Computed values

According to r2SCAN+SOC, orthorhombic Na₄Ag₂PSb in Amm2, no. 38 (remark: doubtful) has a CBM effective mass of 0.31 m0.